Computed values

Crystal & Symmetry & Case & Functional & Net spin moment of the cell [μB] & Largest spin moment on one atom [μB] \\
\hline
Sc3AlInN5 & Cm & neutral Sc monovacancy (site 3 of 3), 30-atom simulation cell & GGA-PBEsol & 0.935 & 0.051 \\